Formula  System  Functional  Remark  Result
bare Ru(0001) surface  RuO4 adsorbed on a full inhibitor layer of butanoic acid (bound by nPrCOOH → C4H7O2* + ½ H2; 6.3 per nm²), cell footprint 1.57 nm², gas pressure set to 10 Pa  transition-state theory on rev-vdW-DF2//r2SCAN+rVV10  not checked against measurements; it binds more strongly between the inhibitors; the adsorbed precursor is ionized, so this holds only at about one per cell; with estimated vibrations  log10 of the equilibrium fractional coverage of the molecular (non-dissociated) precursor state at 250 °C, ignoring its reactions -5.3
amorphous HfO2 surface with an OH density of 6.7 nm⁻²  diethylzinc adsorbed on a full inhibitor layer of butanethiol (bound by BuSH + OH* → C4H9S* + H2O; 3.3 per nm²), less one molecule per cell,, cell footprint 1.19 nm², gas pressure set to 10 Pa  transition-state theory on r2SCAN+rVV10  not checked against measurements; one patch of a glass that a learned potential made; with estimated vibrations  log10 of the equilibrium fractional coverage of the molecular (non-dissociated) precursor state at 250 °C, ignoring its reactions -6.4
bare W(110) surface  methoxo(methyl)bis(methylcyclopentadienyl)hafnium adsorbed on a full inhibitor layer of butanethiol (bound by BuSH → C4H9S* + ½ H2; 6.1 per nm²), less one molecule per cell,, cell footprint 1.48 nm², gas pressure set to 10 Pa  transition-state theory on optB88-vdW//r2SCAN+rVV10  not checked against measurements; the reference layer relaxed to a lower form; with estimated vibrations  log10 of the equilibrium fractional coverage of the molecular (non-dissociated) precursor state at 250 °C, ignoring its reactions -6.5
amorphous SiO2 with 4.1 OH per nm²  MoCl5 adsorbed on a full inhibitor layer of (dimethylamino)dimethyl(octyl)silane (bound by SiMe2(nOct)(NMe2) + H* → SiC10H23* + C2H7N; 2.8 per nm²), less one molecule per cell,, 1.45 nm² cell, gas at 10 Pa  transition-state theory on HSE06-D3(BJ)//r2SCAN+rVV10  not checked against measurements; a better pose may have been missed; one patch of a glass that a learned potential made; the reference layer relaxed to a lower form; the slab has a lower form; with estimated vibrations  log10 of the equilibrium fractional coverage of the molecular (non-dissociated) precursor state at 400 °C, ignoring its reactions -7.9
Si(100)-(2×1), with one H on each dimer atom, carrying the product of MoOCl4 → MoOCl3* + Cl* (opening one of the surface's Si-Si bonds)  H2 adsorbed, cell footprint 1.18 nm², gas pressure set to 10 Pa  transition-state theory on rev-vdW-DF2//r2SCAN+rVV10  not checked against measurements; the precursor's own reaction is doubtful  log10 of the equilibrium fractional coverage of the molecular (non-dissociated) precursor state at 250 °C, ignoring its reactions -7.8
amorphous MoO3 with 4.1 OH per nm² (a model of molybdenum's native oxide), carrying the product of O-H* + Ru(dmpd)2 → O-Ru(dmpd)* + Hdmpd  H2 adsorbed, cell footprint 1.46 nm², gas pressure set to 10 Pa  transition-state theory on HSE06-D3(BJ)//r2SCAN+rVV10  not checked against measurements; one patch of a glass that a learned potential made; the precursor's own reaction is doubtful  log10 of the equilibrium fractional coverage of the molecular (non-dissociated) precursor state at 250 °C, ignoring its reactions -7.6
bare Cu(111) surface  tricarbonyl(trimethylenemethane)ruthenium adsorbed on a full inhibitor layer of trichloro(propyl)silane (bound by Si(nPr)Cl3 → SiC3H7Cl2* + Cl*; 2.0 per nm²), less one molecule per cell,, cell footprint 1.48 nm², gas pressure set to 10 Pa  transition-state theory on optB88-vdW//r2SCAN+rVV10  not checked against measurements; with estimated vibrations  log10 of the equilibrium fractional coverage of the molecular (non-dissociated) precursor state at 250 °C, ignoring its reactions -7.7
bare TiN(100)  tris(acetylacetonato)rhodium adsorbed, 1.78 nm² cell, gas at 10 Pa  transition-state theory on optB88-vdW//r2SCAN+rVV10  not checked against measurements; crowded by its periodic images; the adsorbed molecule has a nearly broken bond  log10 of the equilibrium fractional coverage of the molecular (non-dissociated) precursor state at 250 °C, ignoring its reactions 0.0
amorphous Si3N4, surface groups: 4.3 NH2/nm² + 4.3 NH/nm²  tetrakis(dimethylamido)hafnium adsorbed on a full inhibitor layer of octylphosphonic acid (bound by OctPO3H2 + NH2* → PC8H18O3* + NH3; 4.3 per nm²), less one molecule per cell,, cell footprint 1.16 nm², gas pressure set to 10 Pa  transition-state theory on rev-vdW-DF2//r2SCAN+rVV10  not checked against measurements; one patch of a glass that a learned potential made; the reference layer relaxed to a lower form; the slab has a lower form; with estimated vibrations  log10 of the equilibrium fractional coverage of the molecular (non-dissociated) precursor state at 250 °C, ignoring its reactions -10.3
amorphous Al2O3 with 7.2 OH per nm²  Mo(CO)6 adsorbed on a full inhibitor layer of trimethoxy(phenyl)silane (bound by SiPh(OMe)3 + H* → SiC8H11O2* + CH4O; 1.8 per nm²), 1.11 nm² cell, gas at 10 Pa  transition-state theory on rev-vdW-DF2//r2SCAN+rVV10  not checked against measurements; one patch of a glass that a learned potential made; the slab has a lower form; with estimated vibrations  log10 of the equilibrium fractional coverage of the molecular (non-dissociated) precursor state at 250 °C, ignoring its reactions -9.1
bare Mo(110)  MoCl5 adsorbed on a full inhibitor layer of FC6H4NH2 (bound by FC6H4NH2 → C6H5NF* + ½ H2; 2.6 per nm²), 1.54 nm² cell, gas at 10 Pa  transition-state theory on optB88-vdW//r2SCAN+rVV10  not checked against measurements; the adsorbed precursor is ionized, so this holds only at about one per cell; with estimated vibrations  log10 of the equilibrium fractional coverage of the molecular (non-dissociated) precursor state at 400 °C, ignoring its reactions -0.8
hydroxylated hexagonal La2O3(0001) (10.0 OH/nm²)  tricarbonyl(trimethylenemethane)ruthenium adsorbed, cell footprint 1.20 nm², gas pressure set to 10 Pa  transition-state theory on ωB97M-V//r2SCAN+rVV10  not checked against measurements; includes a rearrangement of the surface; the slab has a lower form; the surface has many forms, and lower ones may exist  log10 of the equilibrium fractional coverage of the molecular (non-dissociated) precursor state at 250 °C, ignoring its reactions -6.8
bare C54-phase TiSi2(001)  methoxo(methyl)bis(methylcyclopentadienyl)hafnium adsorbed, cell footprint 1.57 nm², gas pressure set to 10 Pa  transition-state theory on r2SCAN+rVV10  not checked against measurements; a lower, reacted state exists; the slab has a lower form  log10 of the equilibrium fractional coverage of the molecular (non-dissociated) precursor state at 250 °C, ignoring its reactions -0.9
bare Ir(111) surface  tetrakis(dimethylamido)hafnium adsorbed on a full inhibitor layer of aniline (bound by aniline → aniline*; 1.3 per nm²), cell footprint 1.59 nm², gas pressure set to 10 Pa  transition-state theory on optB88-vdW//r2SCAN+rVV10  not checked against measurements; with estimated vibrations  log10 of the equilibrium fractional coverage of the molecular (non-dissociated) precursor state at 250 °C, ignoring its reactions -3.0
O-MoO2Br*-bearing amorphous TiO2 surface with 4.1 OH per nm², made by O-H* + MoO2Br2 → O-MoO2Br* + HBr  H2 adsorbed, cell footprint 1.46 nm², gas pressure set to 10 Pa  transition-state theory on optB88-vdW//r2SCAN+rVV10  not checked against measurements; one patch of a glass that a learned potential made; the precursor's own reaction is doubtful  log10 of the equilibrium fractional coverage of the molecular (non-dissociated) precursor state at 250 °C, ignoring its reactions -7.0
wurtzite-structure (B4) CoO(0001) with 5.7 bridging OH per nm², standing in for the native oxide of cobalt  H2 adsorbed on a full inhibitor layer of 3-hexyne (bound by hexyne + H* → C6H11*; 2.8 per nm²), cell footprint 1.40 nm², gas pressure set to 10 Pa  transition-state theory on optB88-vdW//r2SCAN+rVV10  r2SCAN+rVV10 missed its lab check on layers' densities and losses; this method nearly closes the oxide's gap  log10 of the equilibrium fractional coverage of the molecular (non-dissociated) precursor state at 250 °C, ignoring its reactions -6.0
bare CoSi2(111), ending in a Si-Co-Si trilayer  MoO2Cl2 adsorbed on a full inhibitor layer of butanethiol (bound by BuSH → C4H9S* + H*; 3.6 per nm²), less one molecule per cell,, 1.10 nm² cell, gas at 10 Pa  transition-state theory on optB88-vdW//r2SCAN+rVV10  not checked against measurements; with estimated vibrations  log10 of the equilibrium fractional coverage of the molecular (non-dissociated) precursor state at 400 °C, ignoring its reactions -0.2